First-principles data

## single oxygen vacancy near the interface between (100)-oriented orthorhombic Hf₀.₅Zr₀.₅O₂ and the amorphous SiO₂ beneath it, 2-coordinated site (all Si) in amorphous SiO₂, 5.8 Å away from interface 2
hybrid DFT (HSE06) results
remark: one site in one model
total spin magnetisation in charge state +1: 1 μ_B
shortest Si-Si distance across the vacancy in charge state +1: 2.67 Å
maximum Hirshfeld spin moment on a single atom (Si), charge state +1: 0.31 μ_B

## monoclinic HfO₂ in P2₁/c, point defect Bi_Hf, spin magnetic moments of 0 and 1 μB in charge states +1 and 0, respectively
hybrid DFT (HSE06) results
remark: one charge is never the lowest (negative U); the host also self-traps holes; such energies were too low in their lab check
vertical photoluminescence energy for hole capture at charge 0: 1.08 eV
vertical optical transition energy for hole ionization at q = +1: 3.29 eV

## C2 dissociation (C2* → 2 C*) on the mixed Al/Rh termination of RhAl(110)
rev-vdW-DF2 results
remark: this method missed its lab check; only an estimate, as no saddle converged
Ea from the adsorbed reactant: 2.81 eV

## beta-Ga₂O₃ (C2/m) containing 1.6×10²¹ hydrogen atoms per cubic centimeter in place of 2.78% of its oxygen atoms, r2SCAN cell dimensions of the dopant-free crystal, periodic neutral dopants, site 3-fold coordinated by Ga (1 of these tetrahedral), local point group m, spin-orbit effects excluded
HSE06 on r2SCAN geometries results
remark: not checked against measurements; another form is close in energy, and other methods may prefer it
change in energy with doping of the lowest level arising from valence band edge splitting: -0.081 eV
Bloch spectral weight of the lowest level of the split VBM: 31 %
doping-induced shift of the second-lowest sublevel of the split valence band edge: -0.024 eV
weight of the second-lowest split VBM level in the spectral function: 57 %

## N/F-substituted SrTiO₃ in the perovskite structure (1 O-site N and 1 O-site F per 8 f.u.), most stable configuration found, fully relaxed, P1 symmetry, pseudocubic a ≤ b ≤ c, clamped single-domain values at 0 K
DFT (PBEsol) results
remark: the same calculation in r2SCAN+rVV10 missed its lab check; a very soft mode makes the permittivity uncertain along one axis; functionals disagree on how polar it is; the cell is polar, so this may be a frozen ferroelectric's response; its symmetry isn't settled; omits the quantum motion that keeps real SrTiO3 non-polar
mean zero-frequency dielectric permittivity ε(0): 302
static dielectric constant along a: 550
b-axis static dielectric constant: 276
εc(0): 82.3

## the reaction 3 RhCl(PF3)2(g) + 11/2 SiH4(g) → Rh3Si4(s) + 6 PF3(g) + 3/2 SiCl2(g) + 11 H2(g)
optB88-vdW//rev-vdW-DF2 results
remark: this method missed its lab check, putting depositions too far uphill
ZPE-uncorrected reaction energy (electronic energies only): -5.60 eV
free energy of reaction, ΔGr, at 200 °C and a partial pressure of 1 bar for each gas: -12.09 eV
free energy of reaction, ΔGr, at 300 °C and a partial pressure of 1 bar for each gas: -13.28 eV
free energy of reaction, ΔGr, at 400 °C and a partial pressure of 1 bar for each gas: -14.49 eV

## CaTiO₃ perovskite, (001) film, +1% epitaxial strain, P1 structure, pseudocubic cell with a ≤ b
r2SCAN+rVV10 results
remark: not checked against measurements; functionals disagree on how polar it is; the cell is polar, so this may be a frozen ferroelectric's response
point-charge polarization with formal ionic charges: 11.0 μC/cm²

## Mo(110) slab with a p(2×1) array of O adatoms in threefold-coordinated hollows (½ monolayer), C atom (bonded to 2 C and N) of intact adsorbed aniline, 0.89 nm⁻² coverage
PBEsol ΔSCF on r2SCAN+rVV10 geometries results
remark: its lab check passed, but had no case like this
C 1s core-level binding energy (CLBE, Fermi-level reference, aligned to one measured peak): 285.61 eV

## adsorbed NO on the Ru/Si-terminated (110) surface of CsCl-type RuSi, simulation cell of 0.97 nm² in the surface plane
r2SCAN+rVV10//rev-vdW-DF2 results
remark: not checked against measurements
average chemisorption or physisorption energy per adsorbate at 1.0 per nm², negative if bound: -1.92 eV
average chemisorption or physisorption energy per adsorbate at 4.1 per nm², negative if bound: -1.82 eV
average chemisorption or physisorption energy per adsorbate at 6.2 per nm², negative if bound: -1.75 eV
average chemisorption or physisorption energy per adsorbate at 8.2 per nm², negative if bound: -1.70 eV
average chemisorption or physisorption energy per adsorbate at 9.3 per nm², negative if bound: -1.63 eV
average chemisorption or physisorption energy per adsorbate at 10.3 per nm², negative if bound: -1.47 eV

## gas-phase protolysis RhCp(CO)2 + CH3OH → Rh(CH3O)(CO)2 + CpH
ωB97X-D3(BJ) results
new Rh–O bond length in the first product: 1.88 Å
MBO of the newly formed Rh–O bond in product 1: 0.69
Hirshfeld stockholder charge on the first product's rhodium atom: 0.31 e
length of the new hydrogen–carbon bond in the second reaction product: 1.11 Å
Mayer bond index for the H-C bond formed in the second product: 0.92

## adsorbed SiF₂I on the Si-terminated (011) facet of IrSi (axes chosen so that b < a < c)
RPBE//rev-vdW-DF2 results
remark: the same calculation in rev-vdW-DF2 missed its lab check; some starts fell apart, so it may be short-lived
energy of formation from HF(g), SiH₄(g), HI(g) and H₂(g): -3.68 eV

## Si0.5Ge0.5(100)-(2×1), with one H on each dimer atom, band of the bend of SiH bonded to three Ge (2 modes per cell) at the reacting site before the step Si-H* + HfCl4 → Si-HfCl3* + HCl, 1.2 nm² cell
r2SCAN+rVV10 results
remark: not checked against measurements; this method's intensities are noisy on Si and Ge, and weak ones by twofold or more; one random arrangement of the alloy
absolute IR intensity A per cell (E-field perpendicular to the surface): 0.2 km/mol

## gas-phase dissociative ionization e⁻ + MoPhF5 → MoPhF4⁺ (rearranged) + F + 2 e⁻
B2GP-PLYP-D3(BJ)//ωB97X-D3(BJ) results
remark: not checked against measurements; a ground state's spin is unsure
thermochemical reaction threshold ΔE(0 K): 11.85 eV

## α-quartz SiO₂(0001) with 9.7 × 10¹⁴ F atoms/cm², etch step (*O)2SiF2 + H2O(g) → (*O)SiF2(OH) + *OH (H2O breaking the Si-O back bond), periodic slab with a lateral area of 1.44 nm²
HSE06-D3(BJ)//r2SCAN+rVV10 results
remark: r2SCAN+rVV10 missed its lab check on barriers; a higher saddle may lie on the way
energy barrier from the adsorbed reactants to the transition state: 1.17 eV
energy of the transition state with respect to the infinitely separated reactants: 0.90 eV
ΔE‡_rev: 1.01 eV

## fluorinated bixbyite In2O3(111), with 3.4 F per nm², reaction In(CH3)* + 2 F* → In vacancy + InF2(CH3)(g) at a top In atom (originally bonded to 3 O and 3 F), 1.78 nm² cell
r2SCAN+rVV10 results
remark: not checked against measurements; a state may be metastable
desorption energy (E_des) of the etch product: 4.99 eV

## Cu replacing Al at the Σ5 (310) symmetric tilt boundary about [001] in the θ phase CuAl₂, 1 antisite/0.91 nm²
RPBE results
remark: not checked against measurements
Rice-Wang embrittlement energy per antisite atom, negative if embrittling, antisite atom at the most stable site of either fracture surface: 0.07 eV

## gas-phase reaction HfCl4 + Si(NH2)(OSiH3)3 → Hf(NH2)Cl3 + SiCl(OSiH3)3, second reactant: a molecular model of an amino group on oxide; surface modeled: silicon oxynitride
CCSD(T)//ωB97X-D3(BJ) results
remark: not checked against measurements; the pair has a much lower bound form, so the molecule may stay on the site instead
ΔHr(T = 298 K): 45.6 kJ mol⁻¹

## BuNH2 adsorbed on Si(100)-(2×1), with one OH and one H on each dimer, and every OH on the same side of the row, coverage 0.85 per nm², intact
r2SCAN+rVV10 results
remark: not checked against measurements
ΔE_ads (negative means binding): -0.95 eV

## 4H-SiC in P6₃mc, diffusion of interstitial Fe, path: the lowest for long-range travel within one plane, charge +2
hybrid DFT (HSE06) results
remark: a change of spin could lower the barrier; a rival form or path lies close; the supercell may bias an open shell's anisotropy; not checked against measurements
minimum eigenvalue of ΔPij = Pij(saddle) − ⟨Pij(ground state)⟩, averaged over orientations, P being the elastic dipole tensor (positive for expansion): 3.2 eV
ΔP2 (ΔP1 ≤ ΔP2 ≤ ΔP3), principal values of the saddle-point elastic dipole minus the orientation-averaged ground-state dipole, positive = expansive: 14.6 eV
ΔP_max, largest principal elastic dipole of the transition state after subtracting the orientation-averaged ground-state dipole (positive for dilatation of the crystal): 24.8 eV

## aqueous cleavage of the Ge-Si bond of Ge(OSiH3)2(SiH3)-SiH3 (a cluster model of SiGe under its native oxide) by water, 3 additional explicit water molecules, pure water, direct pathway without an adduct
ωB97M-V/C-PCM//B3LYP-D4 results
remark: this method missed its lab check
Gibbs energy change ΔG for forming the prereaction complex from the separated reactants at 25 °C: 30.3 kJ mol⁻¹
Gibbs free energy of the first transition state (Ge–O formation, Ge–Si cleavage and H transfer) relative to the separated reactants at 25 °C: 171.1 kJ mol⁻¹
ΔG of the intermediate vs. separated reactants (bond broken, new group bound to the center, 25 °C): 166.8 kJ mol⁻¹
ΔG(separated reactants → product complex) at 25 °C: -1.6 kJ mol⁻¹

## clean a-InGaZnO₄ slab, C atom (bonded to 2 C and 2 Co) of intact adsorbed dicobalt hexacarbonyl tert-butylacetylene, 0.86 nm⁻² coverage
HSE06 ΔSCF on r2SCAN+rVV10 geometries results
remark: its lab check passed, but had no case like this; one small patch, and a learned potential made the glass
C 1s core-electron binding energy (CEBE) from the adsorbate-free substrate's vacuum level on a scale anchored to one measured line: 290.27 eV

## gaseous MgCl(NCO), name: chloro(isocyanato)magnesium
ωB97M-V//ωB97X-D3(BJ) results
N 2p character of the orbital vacated on vertical ionization: 59 %
O 2p character of the orbital vacated on vertical ionization: 37 %
rms radius of the orbital vacated by ionization without geometry relaxation: 1.5 Å

## Ru(CO)₃(a) → Ru(CO)₂(a) + CO(a) on the ruthenium (10-15) surface
harmonic transition-state theory on optB88-vdW//rev-vdW-DF2 results
remark: the same calculation in rev-vdW-DF2 missed its lab check on barriers
200 °C forward rate constant, log10(k/s⁻¹): 13.0
300 °C forward rate constant, log10(k/s⁻¹): 13.0
400 °C forward rate constant, log10(k/s⁻¹): 13.1
lg(k_rev/s⁻¹) at 300 °C, site-normalised, unit coverages: 11.3

## monolayer SnSe (SnS type), with +4% strain applied along armchair at constant zigzag lattice parameter, initialized polar and then relaxed
HSE06 on r2SCAN+rVV10 geometries results
remark: not checked against measurements
valence band maximum relative to the vacuum above (at 0.80 of the way from Γ to X): -4.948 eV
conduction band edge Ec at 0.84 of the Γ–Y distance from the zone center, relative to the vacuum level on the upper side: -3.176 eV